[r2SCAN molecular dynamics] initially bare TiN(100), then modified (N replaced by 2 O: 1.4 per nm²), recoil ejection of TiO from the surface, kick along the outward normal to the group TiO as a whole, which has 4 Ti-N and 1 Ti-O bonds to the surface and whose Ti lies 1.65 Å below the highest atom, 0.71 nm² cell at 0 K, one trajectory after a recoil of 7.51 eV: normal kinetic energy of TiO at 12.66 fs = 6.36 eV, normal kinetic energy of TiO at 23.31 fs = 4.69 eV, normal kinetic energy of TiO at 39 fs = 2.75 eV, normal kinetic energy of TiO at 58.65 fs = 1.49 eV, normal kinetic energy of TiO at 86.72 fs = 0.82 eV, normal kinetic energy of TiO at 123.21 fs = 0.46 eV